Within r2SCAN meta-GGA, a Zn atom (bonded to 4 O; 2.93 Å from the defect) at interstitial H (charge +1; as a hydroxyl; nearest metals Ga at 2.3 Å, Zn at 2.5 Å, Zn at 2.9 Å, In at 3.0 Å and In at 3.1 Å) in amorphous oxide with a metal composition of In:Ga:Zn = 2:2:1 (remark: such values missed their lab check; a learned potential made the glass; the sign means little, as η is near 1) is found to have a quadrupole coupling C_Q of ⁶⁷Zn of 13.8 MHz and a field-gradient asymmetry η of 0.96.